DFT results

At the PBEsol level, wurtzite GaN co-doped with Mg (8.33% of cation sites) and Si (8.33% of cation sites) ((0001) film at +2% biaxial strain, one quasi-random Ga40Mg4Si4N48 cell) (remark: not checked against measurements) shows a lattice constant a of 3.239 Å and a lattice constant c of 5.118 Å. At the LDA level, Zn-Hf co-doped h-BN-like Al$_{0.67}$Sc$_{0.33}$N (4.17% Zn, 4.17% Hf of cation sites), constrained to be planar (stress-free, one quasi-random Al28Sc16Hf2Zn2N48 cell) (remark: not checked against measurements) shows a lattice constant a of 3.428 Å and a lattice constant c of 4.274 Å.